{"formula": "rearranged bare monoclinic HfO2(001) after adsorption of 17.1 HF/nm²", "case": "in-plane supercell area: 1.05 nm2", "xc": "r2SCAN+rVV10", "remark": "a rebuilt layer, which a real surface needn't reach", "average Bader charge on added H atoms coordinated to 1 O [e]": 0.64, "d(H-O), mean for added H bonded to 1 O [Å]": 0.977}
{"formula": "Si(110):H with one H on every top-layer Si atom, plus 9.6 adsorbed H per nm²", "case": "in-plane supercell area: 1.25 nm2", "xc": "r2SCAN+rVV10", "remark": "a rebuilt layer, which a real surface needn't reach", "average Bader charge on added H atoms coordinated to 1 Si [e]": -0.67, "d(H-Si), mean for added H bonded to 1 Si [Å]": 1.488}
{"formula": "Cl-substituted β-Si3N4(10-10) (2.3 N nm⁻² removed from the bare surface, 3 Cl added per N removed)", "case": "in-plane supercell area: 1.32 nm2", "xc": "r2SCAN+rVV10", "remark": "a rebuilt layer, which a real surface needn't reach", "average Bader charge on added Cl atoms coordinated to 1 Si [e]": -0.78, "d(Cl-Si), mean for added Cl bonded to 1 Si [Å]": 2.035}